First-principles data

TASK on r²SCAN geometries gives P-doped 4H-SiC (P6₃mc, 1.56% of C sites substituted, 7.6×10²⁰ cm⁻³) (neutral dopant in a periodic supercell, hexagonal site with 4 Si neighbors, undoped r2SCAN lattice parameters, 3m site symmetry, without SOC) (remark: the same calculation in HSE06 missed its lab check; another form is close in energy, and other methods may prefer it) a m*_opt ∥ c (undoped host, rigid bands, same n) of 0.497 m_e and a m*_opt ⊥ c (undoped host, rigid bands, same n) of 0.373 m_e.